First-principles data

CoNiGe<sub>2</sub> in Pmn2<sub>1</sub>, (100) facet, d<sub>slab</sub> = 5.1 Å by PBE -> work function φ 4.59 eV
InB3N2P2 in Cm by PBE -> density of states within about 0.4 eV of the Fermi energy 0.183 states/eV per atom